compound & space group & theory & energy of formation [eV per atom] \\
\hline
magnesium lutetium titanium oxide (MgLu$_{2}$TiO$_{6}$) & P2$_{1}$/c & r²SCAN & -3.6 \\